{"formula": "bond scission in adsorbed CH2CHCCH yielding CHCHCCH* + H* on the Ni/Si termination of NiSi(010) (Miller indices for b < a < c)", "xc": "r2SCAN+rVV10//rev-vdW-DF2", "remark": "not checked against measurements", "reaction energy relative to isolated adsorbed species, without coadsorbate interactions [eV]": -0.01}
{"formula": "amorphous phase of In-Ga-Zn-O with 10:1:1 cation stoichiometry", "case": "In atom (bonded to 6 O at 2.08 to 2.39 Å), pristine, quenched model 4", "xc": "LAK on r2SCAN geometries", "remark": "such values missed their lab check, which had only other elements; a learned potential made the glass", "¹¹⁵In quadrupolar coupling constant C_Q [MHz]": 274}
{"formula": "bare rutile SnO2(110)", "case": "surface Sn atom (bonded to 5 O; 1.6 Å below the surface's top heavy atom; one of 6 alike)", "xc": "r2SCAN ΔSCF on r2SCAN+rVV10 geometries", "remark": "its lab check passed, but had no case like this; less sure, as electrons probably drifted into a level that the hole pulls down", "Sn 3d5/2 relative binding energy (substrate line set to zero) [eV]": 0.83, "core-hole screening contribution to the Sn 3d5/2 BE shift relative to the substrate signal [eV]": 0.05}
{"formula": "amorphous phase of In-Ga-Zn-O with 1:2:1 cation stoichiometry", "case": "In atom (neighbours O at 2.07, 2.22, 2.25, 2.26 and 2.31 Å; H at 1.88 Å; nearest metal Ga at 2.97 Å; 1.88 Å from the defect) at an O vacancy holding one H (charge -1; as H on metal; the missing O was bonded to 2 In and 1 Ga; nearest metals Ga at 1.6 Å, In at 1.9 Å, In at 2.3 Å, In at 3.2 Å and Zn at 3.3 Å)", "xc": "r2SCAN ΔSCF", "remark": "not checked against measurements; a learned potential made the glass; metals trap two of the electrons, and in HSE06 such forms are almost never as stable as charge +1; without the cell's charged background, about 0.2 eV higher per unit of positive charge", "In 3d core-level shift (CLS) from the mean In binding energy in the pristine film [eV]": 0.10}
{"formula": "gas-phase dissociative ionization e⁻ + SiMe2(OH) → SiMe2 + OH⁺ + 2 e⁻", "xc": "PBE0-D3(BJ)//ωB97X-D3(BJ)", "remark": "not checked against measurements", "thermochemical onset at 0 K [eV]": 17.32}
{"formula": "TS2 for Ga–O bond cleavage in GaF2(H2O)-OGa(OH)2(H2O) (Ga2O3 cluster model) by aqueous HF2⁻", "case": "3 further explicit waters, etchant at 1 mol/L, a path on which the metal first binds the new group; at this point: Ga-F forms", "xc": "ωB97M-V/SMD//B3LYP-D4", "Wiberg bond order (WBO) of the gallium–oxygen bond to the leaving group": 0.46, "q_IAO(central Ga) [e]": 1.42, "q_IAO(leaving O) [e]": -0.82, "Ga-F Wiberg bond order (forming bond)": 0.04}
{"formula": "ion-pair production in the gas phase (e + GaClBr2 → GaBr2⁺ + Cl⁻ + e)", "xc": "CCSD(T)//ωB97X-D3(BJ)", "remark": "not checked against measurements", "thermochemical onset at 0 K [eV]": 8.36}
{"formula": "Li2MgPb", "sg": "Fm-3m", "case": "geometry optimized at the r²SCAN level", "xc": "HSE06 + Boltzmann transport with a constant mean free path", "remark": "not checked against measurements", "orbital MR (B ⊥ I, Bλ = 100 T nm, three-axis average) [%]": 1.4, "orbital MR (B ⊥ I, Bλ = 1000 T nm, three-axis average) [%]": 43, "three-axis-averaged longitudinal orbital magnetoresistance at Bλ = 100 T·nm [%]": 0.93, "three-axis-averaged longitudinal orbital magnetoresistance at Bλ = 1000 T·nm [%]": 15}
{"formula": "(0001) face of ruthenium with 25% of its hcp hollows filled by oxygen in a 2×2 superstructure", "case": "surface Ru atom (bonded to 9 Ru, and to Cl of the adsorbate; 1.2 Å below the adsorbate-free surface's top heavy atom; one of 2 alike) beside reacted SOCl2 (split into OS (on Ru) and 2 × Cl (on Ru)), adsorbed at an areal density of 0.99/nm²", "xc": "PBEsol ΔSCF on r2SCAN+rVV10 geometries", "remark": "other products may be lower", "Ru 3d5/2 binding energy (referenced to the Fermi level, calibrated to one measured line) [eV]": 279.67, "Ru 3d5/2 relative binding energy (substrate line set to zero) [eV]": -0.32}
{"formula": "TiAl", "sg": "P4/mmm", "case": "glide on (111) with slip vector 1/6[11-2], biaxially stretched by 2% in the plane", "xc": "DFT-r2SCAN", "magnitude of the slip displacement vector [Å]": 1.680}
{"formula": "OH⁻-induced Si–O bond scission in Si(CH3)(OH)2–OSiH3 (low-k OSG cluster model) in aqueous solution", "case": "3 additional explicit H₂O, etchant at 1 mol L⁻¹, associative reaction path", "xc": "ωB97M-V/C-PCM//B3LYP-D4", "remark": "this method missed its lab check; the change with temperature is unreliable", "log₁₀(k_TST/s⁻¹) per bond (80 °C, [etchant] = 1 M)": 4.1}
{"formula": "a Si dangling bond (backed by three C) near the interface of SiO2 on the polar faces of 4H-SiC", "case": "0.8 Å into the 4H-SiC from interface 1, the Si face, (0001), of 4H-SiC against SiO2, total charge 0, reaction: Si-H + NH3 → Si-NH2 + H2", "xc": "r2SCAN+rVV10 + transition-state theory with a kT/h prefactor", "remark": "one path at one site in one model; the bonds that change differ from those named; a higher saddle may be missing; not checked against measurements", "log10 of the ZPE-corrected forward rate constant in s⁻¹ at 125 °C": -10.4, "log10 of the ZPE-corrected forward rate constant in s⁻¹ at 400 °C": -0.6, "log10(k_rev/s⁻¹) with zero-point energy correction at 125 °C": -11.7, "log10(k_rev/s⁻¹) with zero-point energy correction at 400 °C": -1.4}